[r²SCAN] Mo2CaSrO8 (I-4, no. 82): bulk modulus = 79 GPa
[PET-OMat-S (machine-learned potential)] Ag2PbMnCl6 (R-3): bulk modulus = 31 GPa
[PBEsol] Ni2La2O5 (P42/m, no. 84): bulk modulus = 147 GPa
[PBEsol] Al2Sc6N (Fm-3m, no. 225): bulk modulus = 83 GPa
[PBEsol] AlZn2Y3Mg3 (P-62m, no. 189): bulk modulus = 59 GPa
[MACE-MPA-0 (machine-learned potential)] ZnNiHf2N (P4/nmm, no. 129): bulk modulus = 159 GPa
[PBEsol] Cu3Ag (R-3m, no. 166): bulk modulus = 149 GPa
[PBEsol] AlMnSi (Pnma, no. 62): bulk modulus = 186 GPa
[SevenNet-0+D3(BJ) (machine-learned potential)] ZrAg2Sr2Se4S (Cm, no. 8): bulk modulus = 55 GPa
[PBEsol] GaIn3 (Pm-3m, no. 221): bulk modulus = 49 GPa
[PET-OMAD-S (machine-learned potential)] SiGe2 (C2221): bulk modulus = 60 GPa
[PBEsol] K4ICl3 (Pm-3m, no. 221): bulk modulus = 16 GPa
[MACE-MPA-0 (machine-learned potential)] Ni4Pt5Co4 (I4/m, no. 87): bulk modulus = 224 GPa
[PBEsol] Pt2La2SiGe3 (Amm2, no. 38): bulk modulus = 113 GPa
[MACE-MPA-0 (machine-learned potential)] AgCuAl (P21/m): bulk modulus = 101 GPa
[PET-OMat-S (machine-learned potential)] PdCoPt6Fe8 (P-1, no. 2): bulk modulus = 176 GPa